Simulation summary

According to r²SCAN+rVV10, rock-salt AlN co-doped with 4.17 at.% Sr and 4.17 at.% Sn (cation basis) (stress-free, one quasi-random Al44Sr2Sn2N48 cell) (remark: this method missed its lab check) has an energy relative to the wurtzite phase of 404.2 meV per formula unit.
According to r²SCAN + T-matrix and Boltzmann transport, interstitial Cu in C (space group Fd-3m) (charge +1, no free-carrier scattering, 1e20 defects/cm³) (remark: this method missed its lab check on dopants that give free carriers; may not be converged in the phonon mesh; rough, as a distortion around the defect is nearly unstable) has a lattice thermal conductivity at 300 K (free paths limited by boundaries to 20 nm) of 54.2 W/(m K), a lattice thermal conductivity at 300 K (free paths limited by boundaries to 100 nm) of 122 W/(m K) and a lattice thermal conductivity at 300 K (free paths limited by boundaries to 1000 nm) of 203 W/(m K).
At the ωB97M-V/C-PCM//B3LYP-D4 level, the Si-Si bond-breaking attack of OH⁻(aq) on the Si(OH)3-SiH3 cluster model of silicon (1 further explicit water, etchant at 1 mol/L, associative path) (remark: this method missed its lab check; with so few waters the separated reactants lie too high, so the etchant seems too reactive) shows a Gibbs energy of the product complex relative to the separated reactants (25 °C) of -146.8 kJ/mol.
At the PBEsol on r²SCAN geometries level, interstitial O (3.3 Å into the electrode from the electrode's outer plane; nearest its centre are O at 0.0 Å, W at 2.0 Å and W at 2.0 Å) in a stack of W(110)–amorphous Al2O3–W(110) junction with O added at an areal density of 6.2 nm⁻² (remark: atoms' shifts narrowly missed their lab check; one small model of the interface; the stack has a lower, rebuilt form) shows an initial-state W 4f binding-energy shift caused by the defect (one atom 2.0 Å from the defect's centre, the 3rd highest in value of 3 sorts there) of -0.01 eV, an initial-state W 4f binding-energy shift caused by the defect (one atom 2.0 Å from the defect's centre, the 2nd highest in value of 3 sorts there) of 0.06 eV, an initial-state W 4f binding-energy shift caused by the defect (one atom 2.0 Å from the defect's centre, the highest in value of 3 sorts there) of 0.24 eV, an initial-state W 4f binding-energy shift caused by the defect (one atom 2.1 Å from the defect's centre) of 0.26 eV, an initial-state W 4f binding-energy shift caused by the defect (mean over 2 atoms 2.6 Å from the defect's centre) of 0.14 eV and an initial-state W 4f binding-energy shift caused by the defect (one atom 3.2 Å from the defect's centre, the lower in value of 2 sorts there) of -0.03 eV.
According to r²SCAN + T-matrix and Boltzmann transport, Zr incorporated on the Al sublattice in zincblende aluminum arsenide (charge +1, no free-carrier scattering, 1e20 defects/cm³) (remark: this method missed its lab check on dopants that give free carriers; the defect's scattering is probably a little low) has a mean phonon-defect scattering rate (0.5 THz) of 0.055 ns⁻¹, a mean phonon-defect scattering rate (1 THz) of 1.1 ns⁻¹, a mean phonon-defect scattering rate (1.5 THz) of 12 ns⁻¹, a mean phonon-defect scattering rate (2 THz) of 160 ns⁻¹, a mean phonon-defect scattering rate (3 THz) of 77 ns⁻¹ and a mean phonon-defect scattering rate (4 THz) of 58 ns⁻¹.
According to rev-vdW-DF2//r²SCAN+rVV10, the reaction N-H* + Hf(NEtMe)4 → N-Hf(NEtMe)3* + HNEtMe (first ligand exchange) on Si(100)-(2×1), with one NH2 and one H on each dimer, and every NH2 on the same side of the row (1.18 nm² cell) (remark: r2SCAN+rVV10 missed its lab check on barriers) has an overall barrier (largest rise from any state to a later one, desorption included) of 0.39 eV.
According to PBEsol, wurtzite ZnO with La on 4.17% of the cation sites and compensating vacancies on 2.08% of the cation sites (stress-free, one quasi-random Zn45La2O48 cell) (remark: the same calculation in r2SCAN+rVV10 missed its lab check) has an optical permittivity perpendicular to c of 4.98 and an optical permittivity along c of 5.08.
According to rev-vdW-DF2, NH3* + Cl* → NH2* + HCl* on Si-terminated RhSi(011) (MnP-type, b < a < c) (remark: this method missed its lab check; a lower minimum lies just before the saddle) has an activation barrier from the separately adsorbed reactants of 1.30 eV.
At the transition-state theory on optB88-vdW//r²SCAN+rVV10 level, MoCl5 adsorbed on a full inhibitor layer of butylphosphonic acid (bound by BuPO3H2 + OH* → PC4H10O3* + H2O; 3.4 per nm²) on amorphous SiO2 surface bearing 4.1 OH groups per nm² (1.45 nm² cell) (remark: not checked against measurements; one patch of a glass that a learned potential made; the slab has a lower form; with estimated vibrations) shows a Arrhenius activation energy of molecular desorption (400 °C) of 0.71 eV, a log10 of the rate constant of molecular desorption in s⁻¹ (250 °C) of 9.7, a log10 of the rate constant of molecular desorption in s⁻¹ (400 °C) of 11.2 and a log10 of the rate constant of molecular desorption in s⁻¹ (550 °C) of 12.2.
According to r²SCAN-D4/SMD//B3LYP-D4 with no outer waters, the aqueous conversion of [Cu(CH3O3S)(H2O)3] (roughly tetrahedral, singlet, ligand bound by 1 sulfuryl O) to [Cu(CH3O3S)(H2O)] (linear, singlet, ligand bound by 1 sulfuryl O) (balanced by liquid water; ligand, in any protonation state: methanesulfonate) (remark: not checked against measurements) has a standard Gibbs energy change at 25 °C of -6.2 kJ/mol.
According to HSE06 on r²SCAN+rVV10 geometries, La-doped wurtzite Al0.67Sc0.33N with La on 8.33% of cation sites ((0001) film at -1% biaxial strain, one quasi-random Al28Sc16La4N48 cell, uniform polarization reversal through the layered hexagonal structure) has a calculated band gap (at the transition state) of 2.17 eV.
At the B2GP-PLYP-D3(BJ)//ωB97X-D3(BJ) level, the electron-induced ion-pair dissociation of gaseous SiCl3(OSiH3) into the SiCl3⁻ anion and a rearranged SiH3O⁺ cation (remark: not checked against measurements) shows a thermochemical threshold energy at 0 K of 9.08 eV.
According to transition-state theory on optB88-vdW//r²SCAN+rVV10, the reaction Mo(CO)6 → Mo(CO)5* + CO at a full inhibitor layer of pivalic acid (bound by tBuCOOH + NH2* → C5H9O2* + NH3; 3.4 per nm²) on amorphous Si3N4 with 4.3×10¹⁴ cm⁻² NH2 and 4.3×10¹⁴ cm⁻² NH (1.16 nm² cell, gas at 10 Pa) (remark: not checked against measurements; from a constrained structure, not a true saddle; its edge-sharing tetrahedra may be unusually reactive; one patch of a glass that a learned potential made; the slab has a lower form; with estimated vibrations) has a log10 of the rate constant of the reaction from the adsorbed state in s⁻¹ (250 °C) of -45.7.
At the r²SCAN-D4//ωB97X-D3(BJ) level, the gas-phase dissociation Hnacnac → CH3NHCCHC(CH3)NCH3 + CH3 (parent molecule: N,N'-dimethyl-2,4-pentanediimine (enamine)) (remark: not checked against measurements) shows a bond dissociation energy at 0 K of 3.97 eV.
At the PBE0-D3(BJ)/SMD//B3LYP-D4 with no outer waters level, the formation of [Ga(CH4N2S)(H2O)5]³⁺ from [Ga(H2O)6]³⁺ and CH4N2S in water with loss of H2O (ligand, in any protonation state: thiourea) (remark: the same calculation in ωB97M-V/SMD missed its lab check; the method's mean absolute error on like measurements is 8.8 log units) shows a log10 of the binding constant at 25 °C of 0.2.
At the harmonic transition-state theory on rev-vdW-DF2 level, MoCl4* → MoCl3* + Cl* on Mo(110) precovered with 7.1 CH3/nm² (1.12 nm² cell) (remark: this method missed its lab check on clean surfaces' barriers; may be too fast, as any rise to the separated fragments isn't counted) shows a log10 of the forward rate constant in s⁻¹ (200 °C) of 6.1, a log10 of the forward rate constant in s⁻¹ (300 °C) of 7.2, a log10 of the forward rate constant in s⁻¹ (400 °C) of 8.1 and a log10 of the reaction probability per collision from the gas (300 °C, if the layer doesn't block it) of 0.0.
At the HSE06 on r²SCAN geometries level, an O atom (bonded to 2 Ga and 1 Zn; 2.93 Å from the defect) at an O vacancy (charge 0; the missing O was bonded to 2 Ga and 1 Zn; nearest metals Ga at 1.6 Å, Ga at 1.6 Å, Zn at 2.4 Å, Zn at 3.2 Å and Zn at 3.6 Å) in amorphous In-Ga-Zn-O (In:Ga:Zn = 1:1:2) (remark: such values missed their lab check; a learned potential made the glass) shows a quadrupole coupling C_Q of ¹⁷O of 4.80 MHz.
According to r2SCAN, N incorporated on the C sublattice in 4H-silicon carbide (in its lowest form at each charge) (remark: not checked against measurements) has a lowest principal value of the elastic dipole (positive if it expands the crystal) (charge +1, Fermi level at the valence band top) of -7.1 eV, a middle principal value of the elastic dipole (positive if it expands the crystal) (charge +1, Fermi level at the valence band top) of -2.2 eV and a highest principal value of the elastic dipole (positive if it expands the crystal) (charge +1, Fermi level at the valence band top) of -2.2 eV.
According to PBE0-D4//rev-vdW-DF2, gaseous Nb2I10 in the saturated vapor over solid Nb2I10 (molecular crystal, space group P-1, 1 formula unit per primitive cell) (remark: the same calculation in rev-vdW-DF2 missed its lab check on differences between like compounds; melting and decomposition are ignored; the crystal's vibrations may need more k-points) has a mole fraction (at the temperature where the vapor pressure is 1 Torr) of 1.6e-06.
At the PBEsol level, the band of the skeletal bend at S bonded to C and two Hf (mixed with the skeletal bend at Hf bonded to six O and S; skeletal bend at CH2 bonded to C and S; one mode per cell) at the reacting site after the step OH* + EtSH → SEt* + H2O on OH-covered monoclinic HfO2(-111) (2.3 terminal OH nm⁻², 2.3 bridging OH nm⁻²) (1.3 nm² cell) (remark: not checked against measurements; the product may have lower forms; rough, from few k-points) shows an infrared intensity (per cell, summed over both in-plane directions) of 28 km/mol.
According to r2SCAN, oxygen interstitial (O_i) in a-In-Ga-Zn-O with In:Ga:Zn = 1:3:6 (at a site where it rests at charge 0 as a peroxide ion, with O bonded to Ga at 1.92 Å, Zn at 2.02 Å, and O bonded to Zn at 2.05 Å, Zn at 2.06 Å, In at 2.65 Å) (remark: a learned potential made the glass; not checked against measurements, and a related check on crystals missed; a single hole may be bound too weakly; one site in one model) has a transition level below conduction band (0/-1) of 0.95 eV, a transition level below conduction band (-1/-2) of 0.87 eV, a transition level above valence band (0/-1) of 0.40 eV and a transition level above valence band (-1/-2) of 0.48 eV.
At the ωB97X-D3(BJ) level, the transition state of the gas-phase reaction Si(CH3)2(N(CH3)2)2 + Si(OH)2(OSiH3)2 → Si(CH3)2(N(CH3)2)(OSi(OH)(OSiH3)2) + HN(CH3)2 (singlet path; second reactant: a molecular model of a geminal silanol; surface modeled: silica) shows a Si-N distance (breaking bond) of 1.92 Å, a Si-N Mayer bond order (breaking bond) of 0.72, a H-O distance (breaking bond) of 1.73 Å, a H-O Mayer bond order (breaking bond) of 0.10, a Si-O distance (forming bond) of 2.34 Å and a Si-O Mayer bond order (forming bond) of 0.27.
At the r²SCAN ΔSCF on r²SCAN+rVV10 geometries level, a surface Ru atom (bonded to 6 Al and 4 Ru, and to Hf of the adsorbate; 0.1 Å below the adsorbate-free surface's top heavy atom) beside reacted HfCl4 (split into Cl3Hf (on Al and Ru) and Cl (on Al and Ru)) on RuAl(110) (clean surface) (coverage 1.00 per nm²) (remark: its lab check passed, but had no case like this; its calibration, in a metal, may not carry over; other products may be lower) shows a core-level Ru 3d5/2 binding energy (from the Fermi level, calibrated to one measured line) of 278.82 eV.
At the ωB97M-V without VV10//ωB97X-D3(BJ) level, gaseous Al(SiH3)2 (name: bis(silyl)aluminium) shows a dipole moment of 0.96 D.